Calculated properties

Q: What does DFT (r2SCAN) give for SmGdO2S [P3m1] (remark: 4f levels left out)?
A: The calculated least direct gap is 3.43 eV.

Q: What does r2SCAN+U give for Rb2KVF6 [P-1]?
A: The calculated least direct gap is 1.89 eV.

Task: estimate the hybrid DFT (HSE06) result for PuSI [Pmmn].
Answer: calculated least direct gap 1.90 eV

Task: estimate the hybrid DFT (HSE06) result for SrAg2Se2 [R-3m].
Answer: calculated least direct gap 0.82 eV and calculated band gap with spin-orbit coupling 0.77 eV

Task: estimate the hybrid DFT (HSE06) result for BaRuO5 [R-3c].
Answer: calculated least direct gap 2.20 eV and calculated band gap with spin-orbit coupling 2.07 eV

Q: What does hybrid DFT (HSE06) give for C10H4O2S4 [P-1]?
A: The calculated least direct gap is 1.81 eV and the calculated band gap with spin-orbit coupling is 1.79 eV.

Q: What does hybrid DFT (HSE06) give for C5H9NO4 [Ibam]?
A: The calculated least direct gap is 5.18 eV and the calculated band gap with spin-orbit coupling is 5.18 eV.

Q: What does hybrid DFT (HSE06) give for Sr2FeF7 [P21/c]?
A: The calculated least direct gap is 5.44 eV.